DFT results

When TiCoBi (F-43m) is calculated with r²SCAN, the V/N is 17.9 A^3/atom.
When the (01-11) surface of Nb4V3Mn11 (P-3m1) is calculated with GGA-PBEsol, the γ_surf is 3.23 J m-2.
When trigonal ordered Ge₀.₅Si₀.₅H (P-3m1) is calculated with HSE, the magnetic moment per atom is 0.00 μB per atom.
We ran HSE on tetragonal Be₅SiB₂C (I-4m2) and found that its calculated minimum direct band gap is 1.47 eV.
We ran r²SCAN on monoclinic Ge₂O₇B₂ (Cm) and found that its magnetic moment per atom is 0.00 μB per atom.
When triclinic Zn₄IrC₃ (P-1) is calculated with r²SCAN, the ρ is 8.12 g/cm3, the signed distance to the hull of all other phases (positive above) is 64 meV/atom and the Fermi-level density of states is 0.20 per eV per atom.
When hexagonal Bi₂Y₂LaSeF (P6₃/mmc) is calculated with r²SCAN, the ρ is 7.26 g/cm3, the energy of cohesion is 4.84 eV atom⁻¹ and the Fermi-level density of states is 0.083 per eV per atom.
We ran GW (G0W0 from r²SCAN) on cubic PbSr₃Te₄ (Pm-3m) (start: r²SCAN) and found that its calculated energy gap is 2.17 eV.